Simulation summary

Within DFT-PBEsol, C migration by the interstitial mechanism in HfZrO4 [Pc] (an ordered alloy, path: the lowest for long-range travel along one line, charge -2) (remark: a rival form or path lies close; not checked against measurements) is found to have a migration volume (positive if pressure raises the barrier) of -2.6 Å3, a slope of migration energy vs. tensile biaxial strain in the (001) plane of -36 meV/% and a slope of the hopping barrier versus tensile strain for uniaxial loading along [100] of -24 meV/%.